First-principles data

ωB97M-V//ωB97X-D3(BJ) predicts that the gas-phase oxidative addition WCp2 + CH3OH → WH(CH3O)Cp2 (remark: this method missed its lab check on activation energies; strong spin-orbit coupling is left out) has an activation enthalpy at 298 K (from separated reactants, triplet path) of 116.7 kJ/mol.
ωB97M-V predicts that the gas-phase reaction Al(acac)3 + NH3 → Al(NH2)(acac)2 + Hacac (acac: acetylacetonato) (remark: not checked against measurements; the saddle lies below the separated products; the barrier from the reactants' complex may be much higher) has an activation enthalpy at 298 K (one step, from separated reactants) of 132.0 kJ/mol, a Gibbs energy of activation at 298 K and 1 bar (one step, from separated reactants) of 175 kJ/mol, a Gibbs energy of activation at 500 K and 1 bar (one step, from separated reactants) of 205 kJ/mol, a Gibbs energy of activation at 700 K and 1 bar (one step, from separated reactants) of 235 kJ/mol and an activation entropy at 298 K and 1 bar (one step, from separated reactants) of -144 J/(mol K).
r2SCAN-D4//ωB97X-D3(BJ) gives the gas-phase abstraction Rh(acac)3 + H → Rh(CH3C(O)CHC(CH2)O)(acac)2 + H2 (acac: acetylacetonate) (remark: the same calculation in ωB97M-V missed its lab check on activation energies) an activation enthalpy at 298 K (from separated reactants, doublet path) of -3.8 kJ/mol.
ωB97M(2)//PBE0-D3(BJ) predicts that the gas-phase reaction W((CH3)3CN)2(N(CH3)2)2 → WH((CH3)3CN)2(N(CH3)2) + CH3NCH2 (remark: the same calculation in ωB97M-V missed its lab check on main-group barriers) has an activation enthalpy at 298 K (one step) of 205.8 kJ/mol.
r2SCAN-D4//ωB97X-D3(BJ) gives the gas-phase ligand exchange TiF4 + SiH2I2 → TiF3I + SiH2FI (remark: not checked against measurements) an activation enthalpy at 298 K (from separated reactants, singlet path) of 58.7 kJ/mol.
ωB97M-V//PBE0-D3(BJ) predicts that the gas-phase reaction Y(EtCp)3 + H2O → Y(EtCp)2(OH) + EtCpH (remark: not checked against measurements; the saddle lies below the separated products; the barrier from the reactants' complex may be much higher) has an activation enthalpy at 298 K (one step, from separated reactants) of 6.3 kJ/mol, a Gibbs energy of activation at 298 K and 1 bar (one step, from separated reactants) of 54 kJ/mol, a Gibbs energy of activation at 500 K and 1 bar (one step, from separated reactants) of 88 kJ/mol and a Gibbs energy of activation at 700 K and 1 bar (one step, from separated reactants) of 120 kJ/mol.
ωB97M(2)//PBE0-D3(BJ) predicts that the gas-phase reaction Sb(SiMe3)3 + HF → Sb(SiMe3)2F + SiHMe3 (remark: not checked against measurements; the barrier from the reactants' complex may be much higher) has an activation enthalpy at 298 K (one step, from separated reactants) of 197.7 kJ/mol.
r2SCAN-D4//ωB97X-D3(BJ) predicts that the gas-phase protolysis Rh(C2H4)2(acac) + HCOOH → Rh(C2H4)2(HCOO) + Hacac (Hacac: acetylacetone (enol), acac: acetylacetonate) (remark: the same calculation in ωB97M-V missed its lab check on activation energies; the saddle lies below the separated products) has an activation enthalpy at 298 K (from separated reactants, singlet path) of -16.9 kJ/mol.
ωB97M(2)//PBE0-D3(BJ) gives the gas-phase reaction Ta(NEt2)5 → Ta(NHEt)(NEt2)4 + C2H4 (remark: not checked against measurements) an activation enthalpy at 298 K (one step) of 288.7 kJ/mol.
PW6B95-D3(BJ)//ωB97X-D3(BJ) (ωB97X-V for some structures) predicts that the gas-phase reaction MoOF4 + cyclo[CH2SiH2CH2SiH2] → MoO(CH2SiH2CH2SiH2F)F3 (second reactant: a molecular model of a carbosilane ring of two Si; surface modeled: a low-k organosilicate) (remark: not checked against measurements) has an activation enthalpy at 298 K (from separated reactants, singlet path) of 81.3 kJ/mol.
ωB97M-V//ωB97X-D3(BJ) predicts that the addition reaction WOCl4 + HCl → W(OH)Cl5 in the gas phase (remark: not checked against measurements) has an activation enthalpy at 298 K (from separated reactants, singlet path) of 94.7 kJ/mol.
r2SCAN-D4//ωB97X-D3(BJ) predicts that the gas-phase reaction HF + Si(CH3)(OSiH3)3 → CH4 + SiF(OSiH3)3 (second reactant: a molecular model of a methyl; surface modeled: a low-k organosilicate) (remark: not checked against measurements) has an activation enthalpy at 298 K (from separated reactants, singlet path) of 117.7 kJ/mol.
r2SCAN-D4//PBE0-D3(BJ) gives the gas-phase reaction Al(C2H5)Br2 → AlHBr2 + C2H4 (remark: the same calculation in ωB97M-V missed its lab check on main-group barriers; the saddle lies below the separated products) an activation enthalpy at 298 K (one step) of 135.8 kJ/mol.
PW6B95-D3(BJ)//ωB97X-D3(BJ) (ωB97X-V for some structures) gives the gas-phase oxygen atom transfer (OAT) reaction of Ru(C6H6) with N2O forming RuO(C6H6) and N2 (remark: the same calculation in ωB97M-V missed its lab check on activation energies) an activation enthalpy at 298 K (from separated reactants, singlet path) of -6.8 kJ/mol.
ωB97M-V//ωB97X-D3(BJ) gives the gas-phase reaction Ru(tmm)(CO)2 + SiH3NHSiH3 → RuH(N(SiH3)2)(tmm)(CO)2 (second reactant: a molecular model of an imide bridge; surface modeled: silicon nitride; tmm: trimethylenemethane) (remark: not checked against measurements) an activation enthalpy at 298 K (from separated reactants, triplet path) of 227.2 kJ/mol.
PBE0-D3(BJ) predicts that the gas-phase reaction Si(NEtMe)(OMe)3 → SiH(OMe)3 + MeN=CHMe (remark: not checked against measurements) has an activation enthalpy at 298 K (one step) of 295.2 kJ/mol and an activation entropy at 298 K and 1 bar (one step) of -14 J/(mol K).